Q: What does DFT (PBEsol) give for In3 S6 Sc1 (R3) (carriers: holes, per-atom: 0.1)?
A: The superconducting Tc at 0.1 holes/atom is 2.6 K, the anisotropic Tc at a doping of 0.1 holes per atom is 3.0 K, the electron-phonon coupling constant λ at a doping of 0.1 holes per atom is 0.57 and the logarithmically averaged phonon frequency ωln for hole doping of 0.1 per atom is 13.0 meV.

Task: estimate the DFT (PBEsol) result for CuPdSbS3 (P212121) (carriers: holes, per-atom: 0.1).
Answer: superconducting Tc at 0.1 holes/atom 1.2 K, anisotropic Tc at a doping of 0.1 holes per atom 1.3 K, electron-phonon coupling constant λ at a doping of 0.1 holes per atom 0.48 and logarithmically averaged phonon frequency ωln for hole doping of 0.1 per atom 11.5 meV

Q: What does DFT (PBEsol) give for Ag2 Cd1 S4 Si1 (I-42m) (carriers: holes, per-atom: 0.1)?
A: The superconducting Tc at 0.1 holes/atom is 3.6 K, the anisotropic Tc at a doping of 0.1 holes per atom is 4.3 K, the electron-phonon coupling constant λ at a doping of 0.1 holes per atom is 0.70 and the logarithmically averaged phonon frequency ωln for hole doping of 0.1 per atom is 10.5 meV.

Task: estimate the DFT (PBEsol) result for As3 Ge2 Mg2 P1 (C2) (carriers: holes, per-atom: 0.1).
Answer: superconducting Tc at 0.1 holes/atom 6.9 K, anisotropic Tc at a doping of 0.1 holes per atom 7.6 K, electron-phonon coupling constant λ at a doping of 0.1 holes per atom 0.95 and logarithmically averaged phonon frequency ωln for hole doping of 0.1 per atom 9.7 meV